Calculated properties

formula & functional & fractional surface coverage (θ) of CO [ML] \\
\hline
Pt3Ag/Co/Rh(111) surface (T = 200 °C) & RPBE energies in a Boltzmann average over cells with 0 to 3 CO & 0.00 \\
Pt3Sn-covered Ru(0001) subjected to +1% strain at T = 150 °C & RPBE energies in a Boltzmann average over cells with 0 to 3 CO & 0.00 \\
Pt/Ni/Ru(0001) surface (T = 200 °C) & RPBE energies in a Boltzmann average over cells with 0 to 3 CO & 0.00 \\